Computed values

DFT-r2SCAN gives neutral V_C (next to 3 Nb and 3 Ta) in triclinic Ta3Nb2TiC6 in P-1 (24-atom simulation cell) an average outward displacement of the defect's nearest neighbors of 0.042 angstrom and a maximum atomic displacement in the host lattice of 0.049 angstrom.

AM05 predicts that trigonal Ga12Al4AsN13P2 in P3m1 (long dopant–dopant distance) has a density of states within about 0.4 eV of the Fermi energy of 0.040 states/eV per atom.